Computed values

compound	case	theory	remark	site spin magnetisation (Voronoi-cell integration) [electrons]
silicon	interstitial Re, charge -1, spin 1, about Td symmetry, nucleus: Si with 4 Si at 2.35 to 2.36 Å, 8.17 Å from the atom with the most spin, mean of 12 alike	DD-PBE0 on HSE06 geometries	sensitive to the k-mesh	0.007